Computed values

SnMgO2 (tin magnesium oxide) in #99 (P = 6 GPa) was studied in r2SCAN+D3(BJ), where its cell volume per atom equals 15 Å³ per atom.
Within PBE, W2ZrC3 (tungsten zirconium carbide) in #164 is found to have a formation energy from the elements of -0.2 eV/atom.